Simulation summary

Compound  Space group  Case  Method  Remark  Result
Mo2VO6  P4_2/mnm, #136  neutral Mo on the vanadium site (Mo_{V}), 36 atoms per supercell  DFT (r2SCAN)  -  density of states within about 0.4 eV of the Fermi energy 0.376 states/eV per atom; spin polarisation of the electronic states near the Fermi level 19.61 %; total spin magnetic moment of the cell 7.469 μB; maximum site-projected spin moment 1.319 μB
Ba2AuP  -  (110) film, about 8 Å thick (on the ordered crystal's own axes), with As for the outermost P  TASK  -  E_vac − E_CBM 1.57 eV
ScZr2Au6  C2/m, #12  (010) surface, 7.7 Å thick layer  DFT (r2SCAN)  -  density of states within about 0.2 eV of the Fermi energy 0.511 states/eV per atom
HfTi4N4  I4/m, #87  (001) surface, 6.3 Å thick layer  DFT (r2SCAN)  -  ⟨dNN⟩ 2.057 angstrom; separation of the film's two opposite outermost atomic planes 4.439 angstrom; minimum atomic pair distance r_min 1.998 angstrom
Ag2CdGeS4  I-42m, #121  (100) surface, 11.2 Å thick layer  hybrid DFT (HSE06)  -  IP 6.83 eV
RuPt12Pd3  P4/mmm  neutral Pt vacancy (site 4 of 5), 32-atom cell  DFT-PBEsol  -  density of states within about 0.4 eV of the Fermi energy 1.445 states/eV per atom
Y2N  R-3m, #166  (10-11) surface, 8.9 Å thick layer  MS0  -  density of states within about 0.2 eV of the Fermi energy 0.871 states/eV per atom
NbMnAs  P-62m, #189  (10-10) surface, 16.7 Å thick layer  HSE12s  not the ground state; doubtful: it includes the strain energy of another functional's geometry  surface energy per unit area 1.38 J m⁻²
beta-cobalt pyrophosphate  -  (110) surface, 15.0 Å thick layer  hybrid DFT (HSE06)  -  maximum site-projected spin moment 2.735 μB
ZrCu5Al7  C2, #5  neutral Cu-site vacancy (V_{Cu}) (next to 7 Al and 3 Cu), 26 atoms per supercell  hybrid DFT (HSE06)  -  density of states within about 0.4 eV of the Fermi energy 0.212 states/eV per atom
Ag2TlAlS4  I-4, #82  In at the Al position (In_{Al}), sublattice concentration 1/4  DD-RSH-CAM  doubtful  calculated largest eigenvalue gap in the neighborhood of the Fermi level 1.534 eV
TaIrSi  Pnma, #62  (110) surface, 4.9 Å thick layer  DFT (r2SCAN)  -  surface energy per unit area 2.49 J m⁻²